Simulation summary

The initial uptake of HfCl4 after the inhibitor acetic acid (100 Pa; a full layer wherever it stays) on bare Mo(110) surface relative to amorphous SiO2 with 4.1 OH nm⁻² (partial pressure of the precursor: 10 Pa) was studied in transition-state theory on optB88-vdW//r²SCAN+rVV10 (no better than guessing on published processes) (remark: r2SCAN+rVV10 missed its lab check on sticking probabilities; first steps on ideal surfaces, not a film's selectivity; one patch of a glass that a learned potential made; the limits are for a further step that takes 1 s or no time; the slab has a lower form; this approach missed its lab check on selectivity; uptake on SiO2 may be too low), where its lower bound on log10 of the ratio of uptake rates, Mo(110) to SiO2, at 150 °C equals 0.0 and its maximum log10 ratio of uptake rates, Mo(110) over SiO2, at 150 °C (upper bound) equals 2.3.